Calculated properties

crystal; space group; method; remark; bulk elastic modulus [GPa]
monoclinic TiZrSr2O6; C2/m, no. 12; SevenNet-0 (machine-learned potential); -; 157
orthorhombic NbMn2B4; Immm, no. 71; PET-OMat-S (machine-learned potential); -; 261
cubic SrMoO3; Pm-3m; GGA-PBEsol; -; 202
SrNiPdSn; P-6m2; SevenNet-0 (machine-learned potential); -; 48
cubic CoPt7; Fm-3m, no. 225; HSE; doubtful; 256
Mg3HgN2O; P4/mmm; HSE; -; 129
TiNbMoCo; Imm2; GGA-PBEsol; -; 202
tetragonal SnMg2S4; I-42m, no. 121; r²SCAN; -; 31
orthorhombic Ni3Pt3Co; Imm2, no. 44; EAM (force field); -; 204
hexagonal Co7V; P-6m2, no. 187; GGA-PBEsol; doubtful; 245
monoclinic LiH2I; P21/m, no. 11; rev-vdW-DF2; -; 8
monoclinic Ni4PtMn; C2/m, no. 12; MACE-MPA-0 (machine-learned potential); -; 191